Calculated properties

At the HSE level, molybdenum substituting for indium complexed with a native oxygen interstitial (Mo$_{In}$–O$_{i}$) in bixbyite In$_{2}$O$_{3}$ [Ia$\bar{3}$, no. 206] (charge 0, spin 1/2, on the In site with 6 O at a mean 2.19 Å, about C1 symmetry, nucleus: In with 6 O at 2.09 to 2.20 Å, 3.89 Å from the atom with the most spin) (remark: the isotropic part lacks core polarization) shows an isotropic hyperfine coupling constant a$_{iso}$ for ¹¹⁵In of 67.2 MHz and a ¹¹⁵In dipolar hyperfine coupling T (A∥ = A$_{iso}$ + 2T) of 2.28 MHz.